Q: What does scalar-relativistic MP2 give for an isolated neutral S–Cl atom pair (state: lowest found, energy reference: free atoms) (remark: not checked against measurements)?
A: The pair interaction energy at an interatomic distance of 1 Å is 74.59 eV, the pair interaction energy at an interatomic distance of 1.1 Å is 45.59 eV, the pair interaction energy at an interatomic distance of 1.2 Å is 26.73 eV, the pair interaction energy at an interatomic distance of 1.3 Å is 14.74 eV, the pair interaction energy at an interatomic distance of 1.4 Å is 7.253 eV and the pair interaction energy at an interatomic distance of 1.5 Å is 2.652 eV.

Q: What does PBE0-D3(BJ)//ωB97X-D3(BJ) give for the gas-phase dissociative electron attachment e⁻ + Si(NEt2)2 → Si(NEt2)⁻ + NEt2 (remark: not checked against measurements; a ground state's spin is unsure)?
A: The thermodynamic threshold energy at 0 K is 3.06 eV.

Task: estimate the HISS result for H_i point defect near the interface of a-HfO2 on a-SiO2 (depth of 5.5 Å in amorphous HfO2 from interface 2, 1 O neighbor(s) in charge state +2, 3 Hf neighbor(s) in charge state -1) (remark: one site in one model; a metastable level in HSE06; the glass itself may hold the carrier; the H stays a proton, with its electrons on the stack's own atoms; the same calculation in HSE06 missed its lab check).
Answer: thermodynamic charge-state transition energy (+1/0) measured from the valence band top of amorphous HfO2 5.94 eV

Q: What does DFT (r2SCAN) give for an O atom (neighbours Zn at 1.92 Å (which has 4 O), In at 2.07 Å (5 O), In at 2.13 Å (4 O); 2.62 Å from the defect) at an O vacancy holding two H (charge +1; as one H on metal and a hydroxyl; the missing O was bonded to 1 In, 1 Ga and 1 Zn; nearest metals Ga at 1.7 Å, Zn at 2.0 Å, Zn at 2.9 Å, In at 3.0 Å and In at 3.6 Å) in low-density amorphous InGaZnO4 (5.24 g/cm³) (remark: not checked against measurements; a learned potential made the glass)?
A: The ¹⁷O isotropic hyperfine coupling constant is -100 MHz, the smallest-magnitude principal component of the oxygen-17 hyperfine interaction is -88.0 MHz, the intermediate-magnitude ¹⁷O A-tensor principal component is -88.0 MHz and the largest-magnitude ¹⁷O A-tensor principal component is -123 MHz.